the gas-phase dissociation Ta(SiH3)Cl4⁺ (rearranged) → Ta(SiH3)Cl3⁺ + Cl
functional: ωB97M-V//ωB97X-D3(BJ)
remark: not checked against measurements
dissociation energy D_0: 3.12 eV

gas-phase dissociation mmp⁺ (rearranged) → Me2CO + CH2OMe⁺, parent molecule: 1-methoxy-2-methyl-2-propoxyl radical
functional: ωB97M-V//ωB97X-D3(BJ)
remark: not checked against measurements
dissociation energy D_0: 1.45 eV

breakup of the loosely bound anionic complex CHFClBr⁻ into free Br⁻ and neutral CHFCl in vacuum
functional: ωB97M-V//ωB97X-D3(BJ)
remark: not checked against measurements
dissociation energy D_0: 0.49 eV

gas-phase cleavage of Y(SH)2⁺ into Y(SH) and SH with charge retention on SH
functional: ωB97M-V//ωB97X-D3(BJ)
remark: not checked against measurements
dissociation energy D_0: 7.73 eV

the gas-phase dissociation MoBr2(CO)⁺ → MoBr2⁺ + CO
functional: ωB97M-V//ωB97X-D3(BJ)
remark: not checked against measurements
dissociation energy D_0: 1.45 eV

gas-phase dissociation SnH2⁺ (in loosely held pieces) → SnH⁺ + H
functional: ωB97M-V//ωB97X-D3(BJ)
remark: not checked against measurements
dissociation energy D_0: 2.14 eV

gas-phase dissociation BCl3(NMe3)⁻ (in loosely held pieces) → BCl2(NMe3) + Cl⁻
functional: ωB97M-V//ωB97X-D3(BJ)
remark: not checked against measurements; the ion is at best metastable; a dipole-bound anion wouldn't show in this basis
dissociation energy D_0: 0.78 eV

gas-phase dissociation GeMeCl2⁺ → GeCl2 + CH3⁺
functional: ωB97M-V//ωB97X-D3(BJ)
remark: not checked against measurements
dissociation energy D_0: 3.30 eV

gas-phase dissociation Hnacnac⁺ → nacnac + H⁺, parent molecule: N,N'-dimethyl-2,4-pentanediimine (enamine), nacnac: the neutral radical of the N,N'-dimethyl-2,4-pentanediiminato ligand
functional: ωB97M-V//ωB97X-D3(BJ)
remark: not checked against measurements
dissociation energy D_0: 10.47 eV

gas-phase O atom loss from RhO⁺ to form Rh⁺
functional: ωB97M-V//ωB97X-D3(BJ)
remark: not checked against measurements; unsure, as CCSD(T) disagrees; an atom's spin-orbit lowering may be too small
dissociation energy D_0: 2.56 eV

the gas-phase dissociation TeF⁻ → Te + F⁻
functional: ωB97M-V//ωB97X-D3(BJ)
remark: not checked against measurements
dissociation energy D_0: 2.28 eV

gas-phase dissociation MoCpBr⁺ → MoBr⁺ + Cp
functional: ωB97M-V//ωB97X-D3(BJ)
remark: not checked against measurements; unsure, as CCSD(T) disagrees
dissociation energy D_0: 5.13 eV

the gas-phase dissociation Ga(acac)⁺ → Ga + acac⁺ (rearranged), acac: acetylacetonato
functional: ωB97M-V//ωB97X-D3(BJ)
remark: not checked against measurements
dissociation energy D_0: 4.58 eV

unimolecular decomposition PCl2Br⁻ → Br⁻ + PCl2 in vacuum
functional: ωB97M-V//ωB97X-D3(BJ)
remark: not checked against measurements
dissociation energy D_0: 0.78 eV

gas-phase dissociation ZnCl(acac)⁻ → ZnCl⁻ + acac, acac: acetylacetonato
functional: ωB97M-V//ωB97X-D3(BJ)
remark: not checked against measurements
dissociation energy D_0: 2.54 eV

the gas-phase dissociation NiOI⁻ → NiO + I⁻
functional: ωB97M-V//ωB97X-D3(BJ)
remark: not checked against measurements
dissociation energy D_0: 2.76 eV

gas-phase dissociation TiCl3(OPh)⁻ → TiCl2(OPh)⁻ + Cl
functional: ωB97M-V//ωB97X-D3(BJ)
remark: not checked against measurements
dissociation energy D_0: 4.70 eV

gas-phase dissociation YMe3⁻ → YMe2⁻ + CH3
functional: ωB97M-V//ωB97X-D3(BJ)
remark: not checked against measurements
dissociation energy D_0: 2.62 eV

the gas-phase dissociation SiCl(OSiH3)⁻ → SiCl⁻ + SiH3O
functional: ωB97M-V//ωB97X-D3(BJ)
remark: not checked against measurements
dissociation energy D_0: 4.99 eV

unimolecular decomposition RhClBr2⁻ → Br⁻ + RhClBr in vacuum
functional: ωB97M-V//ωB97X-D3(BJ)
remark: not checked against measurements; a ground state's spin is unsure
dissociation energy D_0: 2.48 eV

reaction SeF2⁺(g) → SeF⁺(g) + F(g)
functional: ωB97M-V//ωB97X-D3(BJ)
remark: not checked against measurements
dissociation energy D_0: 3.50 eV

the gas-phase dissociation Rh(OMe)⁺ (rearranged) → Rh⁺ + OCH3
functional: ωB97M-V//ωB97X-D3(BJ)
remark: not checked against measurements; an atom's spin-orbit lowering may be too small
dissociation energy D_0: 2.76 eV

gas-phase dissociation MoO2(Me-amd)2⁺ → MoO2(Me-amd)⁺ + Me-amd, Me-amd: N,N'-dimethylacetamidinato
functional: ωB97M-V//ωB97X-D3(BJ)
remark: not checked against measurements
dissociation energy D_0: 2.75 eV

the gas-phase dissociation Ga(allyl)Me2⁻ → GaMe2 + allyl⁻
functional: ωB97M-V//ωB97X-D3(BJ)
remark: not checked against measurements
dissociation energy D_0: 2.13 eV